DFT results

* the reaction Ru(cyclo[C(CH(CH2)(CH3))CHCHC(CH3)CHCH])(chd)* → Ru(chd)* + cyclo[C(CH(CH2)(CH3))CHCHC(CH3)CHCH]* on Ru(10-15), chd: 1,3-cyclohexadiene: harmonic transition-state theory on optB88-vdW//rev-vdW-DF2 (remark: the same calculation in rev-vdW-DF2 missed its lab check on barriers; the barrier may be too low, as DFT didn't follow the whole path) log10 of the forward rate constant in s⁻¹ at 200 °C 12.2, log10 of the forward rate constant in s⁻¹ at 300 °C 12.3, log10 of the forward rate constant in s⁻¹ at 400 °C 12.4, log10 of the backward rate constant in site⁻¹ s⁻¹ at 300 °C and unit coverages 2.2
* hydrogenated amorphous silicon carbon nitride (SiCN:H) with 39 at.% H (model composition Si₃₆N₂₂C₂₈H₅₄), reaction Si-H + H2S → Si-SH + H2 of one molecule with one Si-H bond, single site chosen for low TS energy, bond length: 1.49 Å, attacked Si coordination: 1 H + 2 N + 1 C, leaving H coordination: 1 Si: rev-vdW-DF2 on r2SCAN+rVV10 geometries (remark: not checked against measurements; the glass is a bond-switching model) energy of the molecular precursor state relative to the gas-phase molecule plus the empty glass -0.50 eV
* gas-phase reaction Al(C2H5)2(MeCp) → Al(C2H5)2 + MeCp: ωB97M-V//PBE0-D3(BJ) (remark: not checked against measurements) ΔH_298K of reaction 342.9 kJ/mol
* reaction NH* → H* + N* on Sc/Si-terminated ScSi(010) (axes c < a < b): harmonic transition-state theory on r2SCAN+rVV10//rev-vdW-DF2 (remark: the same calculation in rev-vdW-DF2 missed its lab check on barriers; the program warned about an electronic state) log10 of the forward rate constant in s⁻¹ at 200 °C -0.1, log10 of the forward rate constant in s⁻¹ at 300 °C 2.3, log10 of the forward rate constant in s⁻¹ at 400 °C 3.9